Computed values

Q: What does SCAN give for Ni4TiW (F-43m, cubic)?
A: The density of states within about 0.2 eV of the Fermi energy is 0.782 states/eV per atom, the spin polarization P close to the Fermi level is 28.31 % and the largest atomic spin magnetic moment is 0.822 μ_B.

Task: estimate the PBE result for a sheet of WMoS4 (+2% biaxial strain in its plane).
Answer: E(ε) − E(0) 11.33 meV per atom and average in-plane stress σ_2D (+ tensile, − compressive) 3.135 N/m

Q: What does PBE+D3(BJ) give for HfI8Ti (C2, monoclinic)?
A: The hole effective mass (harmonic mean over directions) is 0.612 m_e.

Task: estimate the MACE-MPA-0 (machine-learned potential) result for O5SnW (Amm2, orthorhombic).
Answer: V/N 14.5 Å³/atom